| Formula | Space group | System | Functional | Remark | Mean in-plane true stress (at 14% biaxial strain) [GPa] | Mean in-plane true stress (at 16% biaxial strain) [GPa] | Mean in-plane true stress (at 18% biaxial strain) [GPa] | Mean in-plane true stress (at 20% biaxial strain) [GPa] | Mean in-plane true stress (at 22% biaxial strain) [GPa] | Mean in-plane true stress (at 24% biaxial strain) [GPa] |
|---|---|---|---|---|---|---|---|---|---|---|
| tetragonal TaAl3 (tantalum trialuminide) | I4/mmm | D022 structure, in biaxial tension in (110), equal strains in the plane, free along its normal | RPBE | past the first instability in r2SCAN | 21.7 | 22.2 | 22.5 | 22.4 | 22.1 | 21.8 |